First-principles data

crystal; symmetry; method; result
K2Sm2PaSe6; C2/m; r²SCAN+rVV10; "Se 4p electron count per atom (filled states) 4.7; band center ε_4p − E_VBM of occupied Se states -3.03 eV"
SrRu2B2; I4/mmm; r2SCAN; "Ru 4d electron count per atom (filled states) 7.4; E_F-referenced center of mass of the occupied Ru 4d partial DOS -2.76 eV; B 2p electron count per atom (filled states) 2.4; E_F-referenced center of mass of the occupied B 2p partial DOS -3.41 eV"
KBBr3; P21/c; r²SCAN+rVV10; "K 3p electron count per atom (filled states) 6.0; band center ε_3p − E_VBM of occupied K states -12.27 eV; B 2p electron count per atom (filled states) 2.2; Br 4p electron count per atom (filled states) 5.3; band center ε_4p − E_VBM of occupied Br states -1.81 eV"
Ca3AtCl5; Cmmm; r²SCAN+rVV10; "At 6p electron count per atom (filled states) 5.7; band center ε_6p − E_VBM of occupied At states -0.98 eV; Cl 3p electron count per atom (filled states) 5.8; band center ε_3p − E_VBM of occupied Cl states -2.96 eV"
BiTaW2O10; Amm2; r2SCAN; "Bi 6s electron count per atom (filled states) 1.8; band center ε_6s − E_VBM of occupied Bi states -8.29 eV; Bi 6p electron count per atom (filled states) 1.3; band center ε_6p − E_VBM of occupied Bi states -3.59 eV; Ta 5d electron count per atom (filled states) 2.3; band center ε_5d − E_VBM of occupied Ta states -4.89 eV"
KRaY(BO3)2; R3m; r2SCAN; "K 3p electron count per atom (filled states) 6.0; band center ε_3p − E_VBM of occupied K states -12.34 eV; Y 4d electron count per atom (filled states) 1.2; band center ε_4d − E_VBM of occupied Y states -3.43 eV; B 2p electron count per atom (filled states) 1.1; band center ε_2p − E_VBM of occupied B states -4.32 eV"
RhPd6Ag; C2/m; r2SCAN; "Rh 4d electron count per atom (filled states) 8.1; E_F-referenced center of mass of the occupied Rh 4d partial DOS -2.53 eV; Pd 4d electron count per atom (filled states) 9.3; E_F-referenced center of mass of the occupied Pd 4d partial DOS -2.56 eV; Ag 4d electron count per atom (filled states) 9.8; E_F-referenced center of mass of the occupied Ag 4d partial DOS -4.30 eV"
Sc2Mo3Ge4; Pnma; r2SCAN; "Ge 4p electron count per atom (filled states) 2.9; E_F-referenced center of mass of the occupied Ge 4p partial DOS -3.77 eV"
Y6Cu2N; P21/c; r2SCAN; "Y 4d electron count per atom (filled states) 2.0; E_F-referenced center of mass of the occupied Y 4d partial DOS -1.42 eV; Cu 3d electron count per atom (filled states) 9.6; E_F-referenced center of mass of the occupied Cu 3d partial DOS -3.17 eV; N 2p electron count per atom (filled states) 4.2; E_F-referenced center of mass of the occupied N 2p partial DOS -3.72 eV"
CeEuCuTeSe2; Cmcm; r²SCAN+rVV10; "Se 4p electron count per atom (filled states) 4.6; band center ε_4p − E_VBM of occupied Se states -3.50 eV"
C13H10BrClN2PdS; P-1; r²SCAN+rVV10; "N 2p electron count per atom (filled states) 3.1; band center ε_2p − E_VBM of occupied N states -5.27 eV; H 1s electron count per atom (filled states) 0.7; band center ε_1s − E_VBM of occupied H states -5.99 eV; Pd 4d electron count per atom (filled states) 8.8; band center ε_4d − E_VBM of occupied Pd states -1.99 eV"
CeAc3N4; Pmn21; r2SCAN; "Ce 5d electron count per atom (filled states) 1.5; E_F-referenced center of mass of the occupied Ce 5d partial DOS -2.80 eV; Ce 4f electron count per atom (filled states) 1.1; E_F-referenced center of mass of the occupied Ce 4f partial DOS -0.60 eV; Ac 6d electron count per atom (filled states) 1.3; E_F-referenced center of mass of the occupied Ac 6d partial DOS -2.72 eV"
La5CdSi2; I4/mcm; r2SCAN; "Si 3p electron count per atom (filled states) 2.8; E_F-referenced center of mass of the occupied Si 3p partial DOS -2.05 eV"
CeSmN2; R-3m; r2SCAN; "Ce 5d electron count per atom (filled states) 1.6; E_F-referenced center of mass of the occupied Ce 5d partial DOS -2.97 eV; Ce 4f electron count per atom (filled states) 1.0; E_F-referenced center of mass of the occupied Ce 4f partial DOS -1.11 eV; Sm 5d electron count per atom (filled states) 1.5; E_F-referenced center of mass of the occupied Sm 5d partial DOS -2.76 eV"
Sc2GaAs; Cmcm; r2SCAN; "As 4s electron count per atom (filled states) 1.6; E_F-referenced center of mass of the occupied As 4s partial DOS -10.97 eV; As 4p electron count per atom (filled states) 4.1; E_F-referenced center of mass of the occupied As 4p partial DOS -2.88 eV"
NbTeSe; R3m; r²SCAN+rVV10; "Nb 4d electron count per atom (filled states) 4.2; E_F-referenced center of mass of the occupied Nb 4d partial DOS -2.66 eV; Te 5s electron count per atom (filled states) 1.8; E_F-referenced center of mass of the occupied Te 5s partial DOS -11.17 eV; Te 5p electron count per atom (filled states) 4.1; E_F-referenced center of mass of the occupied Te 5p partial DOS -2.77 eV"
NbCrPt2; P4/mmm; r2SCAN; "Nb 4d electron count per atom (filled states) 4.2; E_F-referenced center of mass of the occupied Nb 4d partial DOS -2.92 eV; Cr 3d electron count per atom (filled states) 5.0; E_F-referenced center of mass of the occupied Cr 3d partial DOS -1.88 eV; Pt 5d electron count per atom (filled states) 8.8; E_F-referenced center of mass of the occupied Pt 5d partial DOS -4.16 eV"
Sr3LaFe2O8; Amm2; r²SCAN+U; "La 5d electron count per atom (filled states) 1.2; band center ε_5d − E_VBM of occupied La states -2.78 eV; La 4f electron count per atom (filled states) 0.2; band center ε_4f − E_VBM of occupied La states -1.99 eV; Fe 3d electron count per atom (filled states) 5.6; band center ε_3d − E_VBM of occupied Fe states -6.09 eV"
N3SO2F; Cc; r²SCAN+rVV10; "N 2p electron count per atom (filled states) 3.1; band center ε_2p − E_VBM of occupied N states -4.19 eV; S 3p electron count per atom (filled states) 1.5; band center ε_3p − E_VBM of occupied S states -6.97 eV; O 2p electron count per atom (filled states) 4.7; band center ε_2p − E_VBM of occupied O states -2.62 eV"
La4YTe7; Cm; r²SCAN+rVV10; "La 5d electron count per atom (filled states) 1.9; La 4f electron count per atom (filled states) 0.2; E_F-referenced center of mass of the occupied La 4f partial DOS -2.59 eV; Y 4d electron count per atom (filled states) 1.9; Te 5s electron count per atom (filled states) 1.7; E_F-referenced center of mass of the occupied Te 5s partial DOS -11.70 eV"
Ti2NbV2B6; Cmmm; r2SCAN; "Ti 3d electron count per atom (filled states) 2.8; E_F-referenced center of mass of the occupied Ti 3d partial DOS -2.08 eV; Nb 4d electron count per atom (filled states) 4.1; E_F-referenced center of mass of the occupied Nb 4d partial DOS -4.21 eV; V 3d electron count per atom (filled states) 3.9; E_F-referenced center of mass of the occupied V 3d partial DOS -2.09 eV"
Sn2B2O5; P1; r2SCAN; "Sn 5s electron count per atom (filled states) 1.7; band center ε_5s − E_VBM of occupied Sn states -4.08 eV; Sn 5p electron count per atom (filled states) 1.1; band center ε_5p − E_VBM of occupied Sn states -3.31 eV; B 2p electron count per atom (filled states) 1.1; band center ε_2p − E_VBM of occupied B states -6.65 eV"
La2Co2Zn3; C2/m; r2SCAN; "La 5d electron count per atom (filled states) 2.7; E_F-referenced center of mass of the occupied La 5d partial DOS -2.02 eV; La 4f electron count per atom (filled states) 0.2; E_F-referenced center of mass of the occupied La 4f partial DOS -1.38 eV; Co 3d electron count per atom (filled states) 7.9; E_F-referenced center of mass of the occupied Co 3d partial DOS -1.96 eV"
Sr2RuCu3Ge4; P-4m2; r2SCAN; "Ru 4d electron count per atom (filled states) 7.6; E_F-referenced center of mass of the occupied Ru 4d partial DOS -2.31 eV; Cu 3d electron count per atom (filled states) 9.7; E_F-referenced center of mass of the occupied Cu 3d partial DOS -3.48 eV; Ge 4s electron count per atom (filled states) 1.6; E_F-referenced center of mass of the occupied Ge 4s partial DOS -8.71 eV"
SrGeO4H2; I-42d; r2SCAN; "H 1s electron count per atom (filled states) 0.4; band center ε_1s − E_VBM of occupied H states -5.41 eV"
Cs6PbCl8; R-3; r²SCAN+rVV10; "Cs 5p electron count per atom (filled states) 6.0; band center ε_5p − E_VBM of occupied Cs states -6.55 eV; Pb 6s electron count per atom (filled states) 1.9; band center ε_6s − E_VBM of occupied Pb states -5.65 eV; Pb 6p electron count per atom (filled states) 1.3; Cl 3p electron count per atom (filled states) 5.7"
Nd2As4O9; P-1; r2SCAN; "O 2p electron count per atom (filled states) 4.9; band center ε_2p − E_VBM of occupied O states -2.98 eV"
La2SnO2Se3; Pnma; r2SCAN; "Sn 5p electron count per atom (filled states) 1.6; band center ε_5p − E_VBM of occupied Sn states -3.27 eV; O 2p electron count per atom (filled states) 4.7; band center ε_2p − E_VBM of occupied O states -2.32 eV; Se 4p electron count per atom (filled states) 4.5; band center ε_4p − E_VBM of occupied Se states -1.81 eV"
Ca8Pd2Al; C2/m; r2SCAN; "Pd 4d electron count per atom (filled states) 9.7; E_F-referenced center of mass of the occupied Pd 4d partial DOS -3.00 eV; Al 3p electron count per atom (filled states) 3.6; E_F-referenced center of mass of the occupied Al 3p partial DOS -1.05 eV"
Y2CoIrAl4; Amm2; r2SCAN; "Y 4d electron count per atom (filled states) 2.1; E_F-referenced center of mass of the occupied Y 4d partial DOS -2.36 eV; Co 3d electron count per atom (filled states) 8.1; E_F-referenced center of mass of the occupied Co 3d partial DOS -1.37 eV; Ir 5d electron count per atom (filled states) 8.2; E_F-referenced center of mass of the occupied Ir 5d partial DOS -3.09 eV"
C15H14FNO4; Pc; r²SCAN+rVV10; "C 2p electron count per atom (filled states) 2.6; band center ε_2p − E_VBM of occupied C states -4.72 eV; H 1s electron count per atom (filled states) 0.7; band center ε_1s − E_VBM of occupied H states -5.22 eV; O 2p electron count per atom (filled states) 4.5; band center ε_2p − E_VBM of occupied O states -3.54 eV"
CsK2Yb(PO4)2; P-3m1; r2SCAN; "Yb 4f electron count per atom (filled states) 13; band center ε_4f − E_VBM of occupied Yb states -1.26 eV; P 3p electron count per atom (filled states) 1.1; band center ε_3p − E_VBM of occupied P states -4.90 eV; O 2p electron count per atom (filled states) 5.1; band center ε_2p − E_VBM of occupied O states -2.58 eV"